* germanium-doped Hf0.5Zr0.5O2 in the polar Pca2_1 phase, Ge on 6.25% of cation sites, in-plane cell vectors of the polar phase's (001) plane scaled by 0% biaxial strain, own orientation of lowest energy, one special quasi-random Hf15Zr15Ge2O64 cell: GGA-PBEsol (remark: not checked against measurements) shortest cell edge in the pseudocubic setting 5.014 Å, length of the middle pseudocubic axis 5.045 Å, longest pseudocubic lattice constant 5.267 Å
* antipolar orthorhombic (Pbca) ZrO2 with Sr on 3.12% of the cation sites and compensating vacancies on 1.56% of the O sites, clamped to the polar phase's (001) plane at -3% biaxial strain, in its own lowest orientation, one quasi-random Zr31SrO63 cell: GGA-PBEsol (remark: not checked against measurements) shortest cell edge in the pseudocubic setting 4.904 Å, length of the middle pseudocubic axis 5.109 Å, longest pseudocubic lattice constant 5.309 Å
* antipolar orthorhombic (Pbca) HfO2 with Sr on 3.12% of the cation sites and compensating vacancies on 1.56% of the O sites, clamped to the polar phase's (001) plane at 0% biaxial strain, in its own lowest orientation, one quasi-random Hf31SrO63 cell: r2SCAN+rVV10 (remark: not checked against measurements) shortest cell edge in the pseudocubic setting 5.022 Å, length of the middle pseudocubic axis 5.065 Å, longest pseudocubic lattice constant 5.243 Å
* monoclinic Hf0.5Zr0.5O2, space group P21/c, with La on 3.12% and Ta on 3.12% of cation sites, fully relaxed, single Hf15Zr15LaTaO64 SQS: r2SCAN+rVV10 (remark: not checked against measurements) shortest cell edge in the pseudocubic setting 5.124 Å, length of the middle pseudocubic axis 5.224 Å, longest pseudocubic lattice constant 5.273 Å
* polar orthorhombic (Pca21) Hf0.5Zr0.5O2, clamped to the polar phase's (001) plane at -1% biaxial strain, in its own lowest orientation, one quasi-random Hf16Zr16O64 cell: r2SCAN meta-GGA (remark: not checked against measurements) shortest cell edge in the pseudocubic setting 5.000 Å, length of the middle pseudocubic axis 5.110 Å, longest pseudocubic lattice constant 5.214 Å
* P42/nmc HfO2 containing 3.12% uncompensated V_O per O site, epitaxially matched to polar-phase (111) at +2% in-plane biaxial strain, oriented to minimize its own energy, Hf32O62 cell: GGA-PBEsol (remark: not checked against measurements; the tetragonal cell is distorted, and is tetragonal only on average) shortest cell edge in the pseudocubic setting 5.053 Å, length of the middle pseudocubic axis 5.080 Å, longest pseudocubic lattice constant 5.196 Å
* La-doped, O-deficient tetragonal ZrO2 (P42/nmc) with La on 12.5% of cation sites and compensating vacancies on 3.12% of O sites, in-plane cell vectors of the polar phase's (111) plane scaled by 0% biaxial strain, own orientation of lowest energy, one special quasi-random Zr28La4O62 cell: r2SCAN+rVV10 (remark: not checked against measurements; the tetragonal cell is distorted, and is tetragonal only on average) shortest cell edge in the pseudocubic setting 5.164 Å, length of the middle pseudocubic axis 5.165 Å, longest pseudocubic lattice constant 5.230 Å
* tetragonal (P42/nmc) HfO2 with Al on 6.25% of the cation sites, compensating vacancies on 1.56% of the O sites and uncompensated vacancies on 3.12% of the O sites, stress-free, one quasi-random Hf30Al2O61 cell: HSE06 hybrid DFT (remark: not checked against measurements; the tetragonal cell is distorted, and is tetragonal only on average) shortest cell edge in the pseudocubic setting 5.049 Å, length of the middle pseudocubic axis 5.052 Å, longest pseudocubic lattice constant 5.163 Å
* monoclinic Hf0.5Zr0.5O2, space group P21/c, doped with barium (3.12% of cation sites) and containing 1.56% compensating oxygen vacancies, in-plane cell vectors of the polar phase's (001) plane scaled by +3% biaxial strain, own orientation of lowest energy, one special quasi-random Zr16Hf15BaO63 cell: r2SCAN+rVV10 (remark: not checked against measurements) shortest cell edge in the pseudocubic setting 5.106 Å, length of the middle pseudocubic axis 5.194 Å, longest pseudocubic lattice constant 5.430 Å
* antipolar orthorhombic (Pbca) ZrO2 doped with 6.25 cat.% Ca, charge-compensated by oxygen vacancies on 3.12% of the O sites, fully relaxed, single Zr30Ca2O62 SQS: r2SCAN+rVV10 (remark: not checked against measurements) shortest cell edge in the pseudocubic setting 5.033 Å, length of the middle pseudocubic axis 5.124 Å, longest pseudocubic lattice constant 5.275 Å
* tin-doped Hf0.5Zr0.5O2, monoclinic P21/c polymorph, 6.25% cation-site doping, in-plane cell vectors of the polar phase's (001) plane scaled by +2% biaxial strain, own orientation of lowest energy, one special quasi-random Hf15Zr15Sn2O64 cell: DFT-LDA (remark: not checked against measurements) shortest cell edge in the pseudocubic setting 5.088 Å, length of the middle pseudocubic axis 5.095 Å, longest pseudocubic lattice constant 5.305 Å
* tetragonal (P42/nmc) phase of ZrO2 with cation-site Sc on 6.25% of cation sites and anion-site F on 3.12% of anion sites, fully relaxed, single Zr30Sc2O62F2 SQS: r2SCAN+rVV10 (remark: not checked against measurements) shortest cell edge in the pseudocubic setting 5.083 Å, length of the middle pseudocubic axis 5.083 Å, longest pseudocubic lattice constant 5.200 Å